With optB88-vdW//rev-vdW-DF2, we obtain for the reaction 3 RhCp(CO)2(g) + 8 SiH3Cl(g) → Rh3Si4(s) + 3 CpH(g) + 4 SiCl2(g) + 6 CO(g) + 21/2 H2(g) (remark: this method missed its lab check, putting depositions too far uphill) an electronic reaction energy of 4.06 eV, a reaction free energy with each gas at 1 bar (200 °C) of -4.08 eV, a reaction free energy with each gas at 1 bar (300 °C) of -5.62 eV and a reaction free energy with each gas at 1 bar (400 °C) of -7.17 eV.

Calculations on Al(OMe)3 adsorbed on hydroxylated α-Al2O3(0001), with 15.3 bridging OH per nm² (coverage 0.73 per nm², intact) with rev-vdW-DF2//r2SCAN+rVV10 (remark: not checked against measurements; counts from the monomer, though the vapour can be largely dimers) yield an adsorption energy (negative if bound) of -2.46 eV.

Calculations on a Si-on-W antisite (SiW) in Si3W5 (I4/mcm, No. 140) (Wyckoff multiplicity 4, site symmetry -42m) with r2SCAN yield a relaxation volume (128-site supercell) of -1.8 Å³ and a Bader charge of the antisite Si atom of -0.04 e.

Calculations on scandium-doped GaN, hexagonal BN-like polymorph with planarity enforced, 41.7% cation-site doping (ε_xx = ε_yy = -1% referred to the wurtzite phase's (0001) plane, one SQS realization, Ga28Sc20N48) with LDA (remark: not checked against measurements) yield an energy relative to the wurtzite film of 306.1 meV per formula unit.

With r2SCAN+rVV10, we obtain for an N atom (bonded to 3 C; one of 2 alike) of intact adsorbed 1,3-dimethylimidazol-2-ylidene on bare TiN(100) (coverage 0.86 per nm²) a shortest bond length N-C of 1.37 Å, a longest bond length N-C of 1.45 Å and a height above the adsorbate-free surface's top heavy atom of 3.2 Å.

Calculations on ZrO2 in the polar orthorhombic Pca2_1 structure doped with Sn at 3.12% of cation sites and containing uncompensated O vacancies at 3.12% of O sites (cell and ions relaxed to zero stress, single Zr31SnO62 SQS cell, single-domain state, 1 along the long axis, 3 along P measured from the fluorite phase) with HSE06 (remark: not checked against measurements) yield an elastic constant C44 of 84 GPa, an elastic constant C55 of 74 GPa and an elastic constant C66 of 107 GPa.

With PBE0-D3(BJ)//ωB97X-D3(BJ), we obtain for gaseous GeH(NMe2)2 (name: bis(dimethylamido)hydridogermanium) (remark: not checked against measurements) a vertical ionization energy of 6.62 eV, an adiabatic ionization energy of 5.88 eV, a vertical electron affinity of 0.64 eV, an adiabatic electron affinity of 1.54 eV and an anion vertical detachment energy of 2.36 eV.

With ωB97M(2)//PBE0-D3(BJ), we obtain for the gas-phase reaction Si(vinyl)4 → SiH(vinyl)3 + C2H2 (remark: not checked against measurements) an activation enthalpy at 298 K (one step) of 377.0 kJ/mol.